Calculated properties

| Crystal | Space group | Case | Functional | Remark | Result |
|---|---|---|---|---|---|
| anatase TiO₂(001) hydroxylated to 4.7 terminal OH groups/nm² | - | Si atom (in Cl5Si2; bonded to 2 Cl and Si, and to O of the surface) of the adsorbed product of the step O-H* + Si2Cl6 → O-Si(SiCl3)Cl2* + HCl (SiCl3 = trichlorosilyl), adsorbed at an areal density of 0.78/nm² | r2SCAN+rVV10 | the real surface's full reconstruction is left out; the product may have lower forms | length of the shortest silicon–chlorine bond 2.03 Å; longest Si–Cl bond 2.04 Å; bond distance R(Si–Si) 2.35 Å; adsorbate–substrate bond distance d(Si–O) 1.62 Å; vertical distance above the highest heavy atom of the adsorbate-free surface 1.7 Å |
| isolated Ru adatom on Pt(111) covered with 0.25 ML of S | - | - | r2SCAN+rVV10 | this method missed its lab check on metal adatoms; the program warned about an electronic state; the added element's arrangement is assumed | energy change on adsorbing an isolated atom on the surface (negative if bound) -4.246 eV |
| monoclinic Ga₂O₃ | - | Ge–N defect pair (Ge_Ga–N_O), ground-state configuration in each charge state | DFT-HSE06 | not checked against measurements | change in defect formation energy at -1.5% volumetric strain under hydrostatic deformation, charge state 0 16 meV; change in defect formation energy at +1.5% volumetric strain under hydrostatic deformation, charge state 0 -16 meV; formation enthalpy change of the defect in charge state 0 with -2% equibiaxial strain in the (001) plane 57 meV; formation enthalpy change of the defect in charge state 0 with +2% equibiaxial strain in the (001) plane -47 meV; ΔE^f (q = 0, σ ∥ [100], ε = -1%) 26 meV; ΔE^f (q = 0, σ ∥ [100], ε = +1%) -26 meV |
| Ge | Fd-3m | interstitial Ag at the 90° Shockley partial, Burgers vector 1/6⟨112⟩, line along ⟨110⟩, glide plane (111), core structure: glide set, with the double-period reconstruction, one defect per 16.1 Å of line | DFT-r2SCAN | this method missed its lab check in Si | dislocation binding energy of the defect with charge +1, positive if attractive 0.96 eV |
| Ir(C₂H₄)₂(acac) adsorbed on the (211) facet of iridium precovered with 2.2 B per square nanometre | - | 1.82 nm² cell, acac: acetylacetonate | r2SCAN+rVV10//rev-vdW-DF2 | the same calculation in rev-vdW-DF2 missed its lab check on clean surfaces; it may split as it lands | chemisorption or physisorption energy (negative if bound) -3.72 eV; change in adsorption energy relative to the clean surface (positive = weaker binding) 0.20 eV |
| rhombohedral perovskite LaAlO₃ | - | C interstitial defect (Cᵢ) | DFT-r2SCAN | - | distance between C and its nearest neighbor O in the +4 charge state 1.28 Å; distance between C and its nearest neighbor O in the +3 charge state 1.36 Å; distance between C and its nearest neighbor O in the +2 charge state 1.43 Å; distance between C and its nearest neighbor O in the +1 charge state 1.41 Å; distance between C and its nearest neighbor O in the 0 charge state 1.28 Å; distance between C and its nearest neighbor O in the -1 charge state 1.36 Å |
| amorphous In-Zn-O with In:Zn = 2:1 | - | Zn atom (bonded to 4 O; 2.25 Å from the defect) at an O vacancy (charge +2; the missing O was bonded to 2 In and 2 Zn; nearest metals Zn at 2.0 Å, In at 2.2 Å, Zn at 2.3 Å, In at 2.4 Å and In at 3.6 Å) | DFT-r2SCAN | such values missed their lab check; a learned potential made the glass; includes a lasting rearrangement of the glass | C_Q(⁶⁷Zn) -19.3 MHz; asymmetry parameter of the nuclear quadrupole interaction 0.88 |
| N/NiSi(010) (coverage 0.9 atoms nm⁻², clean starting surface, Pnma cell with b shortest) | - | 1.13 nm² slab cell | r2SCAN+rVV10 | a rebuilt layer, which a real surface needn't reach; from a provisional projection; the starting surface has a lower form | ⟨ICOHP⟩ of intact Si–Ni back bonds, before modification, surface Si sites taking up 1 added N -1.83 eV; avg. ICOHP (Si–Ni back bonds, intact), after modification, surface Si bound to 1 added N -1.81 eV |